Calculated properties

* monoclinic calcium aluminum phosphide Ca3Al2P4 (C2/c): HSE calculated Eg 1.9 eV